Simulation summary

- La6BiPSe4 (C2/m): PBEsol volume 28.5 Å³/atom
- InAlAsSb (Pmm2, #25), uniaxial [010] strain of -1.2%: BEEF-vdW volume 29.9 Å³/atom